DFT results

formula	symmetry	functional	remark	result
cubic vanadium(II) oxide	-	GGA-PBEsol	doubtful: the cell is unstable against strain in DFT	elastic stiffness c11 518.7 GPa; elastic stiffness c12 154.2 GPa; elastic stiffness c44 -73.11 GPa
BiCuF₄	R3̄m, #166	SevenNet-0 (machine-learned potential)	-	elastic stiffness c11 35.78 GPa; elastic stiffness c12 131.8 GPa; elastic stiffness c13 35.82 GPa; elastic stiffness c33 60.99 GPa; elastic stiffness c44 -39.84 GPa
PtW₂Si₅	P4/mmm, #123	PET-OMat-S (machine-learned potential)	-	elastic stiffness c11 103.9 GPa; elastic stiffness c12 267.7 GPa; elastic stiffness c13 147.2 GPa; elastic stiffness c33 225.4 GPa; elastic stiffness c44 25.75 GPa
GePdO₂	P4/mmm, #123	MACE-MPA-0 (machine-learned potential)	-	elastic stiffness c11 333.4 GPa; elastic stiffness c12 172.4 GPa; elastic stiffness c13 59.40 GPa; elastic stiffness c33 124.5 GPa; elastic stiffness c44 -7.85 GPa
B2 RuTa	Pm3̄m, #221	PET-MAD-S 1.6 (machine-learned potential)	doubtful: the cell is unstable against strain in DFT	elastic stiffness c11 211.1 GPa; elastic stiffness c12 218.1 GPa; elastic stiffness c44 82.80 GPa
InB₂N₂P	P3m1, #156	GGA-PBEsol	doubtful: the cell is unstable against strain in DFT	elastic stiffness c11 89.38 GPa; elastic stiffness c12 279.9 GPa; elastic stiffness c13 102.2 GPa; elastic stiffness c33 446.8 GPa; elastic stiffness c44 74.26 GPa
WS₃ (tungsten(VI) sulfide)	P4/nmm, #129	GGA-PBEsol	-	elastic stiffness c11 94.11 GPa; elastic stiffness c12 54.53 GPa; elastic stiffness c13 6.24 GPa; elastic stiffness c33 9.64 GPa; elastic stiffness c44 -0.59 GPa; G_Hill 14.47 GPa
InAgAuPd	F4̄3m, #216	MACE-MPA-0 (machine-learned potential)	-	elastic stiffness c11 95.02 GPa; elastic stiffness c12 109.1 GPa; elastic stiffness c44 48.92 GPa
FeMgO₂	R3̄m, #166	PET-OMat-S (machine-learned potential)	-	elastic stiffness c11 238.0 GPa; elastic stiffness c12 106.2 GPa; elastic stiffness c13 87.90 GPa; elastic stiffness c33 277.5 GPa; elastic stiffness c44 -34.99 GPa
bcc indium metal	-	MACE-MPA-0 (machine-learned potential)	-	elastic stiffness c11 32.32 GPa; elastic stiffness c12 33.87 GPa; elastic stiffness c44 6.02 GPa
T-yttrium orthotantalate	-	PET-OMAD-S (machine-learned potential)	doubtful: the cell is unstable against strain in DFT	elastic stiffness c11 243.1 GPa; elastic stiffness c12 140.0 GPa; elastic stiffness c13 63.86 GPa; elastic stiffness c33 207.5 GPa; elastic stiffness c44 25.43 GPa
InScO3	P3m1	SevenNet-0 (machine-learned potential)	-	elastic stiffness c11 226.3 GPa; elastic stiffness c12 139.7 GPa; elastic stiffness c13 70.79 GPa; elastic stiffness c33 162.7 GPa; elastic stiffness c44 46.30 GPa